Computed values

Formula, Case, Method, Remark, Result
the reaction Ru(dmbd)(CO)3* → Ru(CO)3* + dmbd* on Ru(10-15), "dmbd: 2,3-dimethylbutadiene", harmonic transition-state theory on optB88-vdW//rev-vdW-DF2, "the same calculation in rev-vdW-DF2 missed its lab check on barriers; the path may rise further; it probably has a faster way to split; only an estimate, as no saddle converged", log10 of the rate constant of the forward reaction in s⁻¹ at 200 °C 5.7; log10 of the rate constant of the forward reaction in s⁻¹ at 300 °C 7.1; log10 of the rate constant of the forward reaction in s⁻¹ at 400 °C 8.1; base-10 logarithm of the per-site reverse rate constant in s⁻¹ at 300 °C and unit coverages -11.5; log10 of the reaction probability per gas-surface collision at 300 °C 0.0
"cleavage of hydrogen from surface-bound CHCHCHCHCC, with CCHCHCHCC and H both staying adsorbed, on tetragonal WSi2(112) terminated by silicon", -, RPBE//rev-vdW-DF2, the surface itself rearranges, E_a from the adsorbed reactant 1.39 eV
two-atom system of uncharged Al and Ga in free space, "lowest potential curve found, separated-atom asymptote set to zero", scalar-relativistic MP2, not checked against measurements, potential energy of interaction with the atoms 0.5 Å apart 796.0 eV; potential energy of interaction with the atoms 0.6 Å apart 469.1 eV; potential energy of interaction with the atoms 0.7 Å apart 276.1 eV; potential energy of interaction with the atoms 0.8 Å apart 162.4 eV; potential energy of interaction with the atoms 0.9 Å apart 98.88 eV; potential energy of interaction with the atoms 1 Å apart 62.97 eV
W(CO)6 on amorphous Al2O3 with 7.2 OH/nm², associative (non-dissociative) adsorption at 0.90 nm⁻², rev-vdW-DF2//r²SCAN+rVV10, "not checked against measurements; one small patch, and a learned potential made the glass; the surface is metastable, as it has a lower form; a bond of the surface opens", adsorption energy (negative if bound) -0.61 eV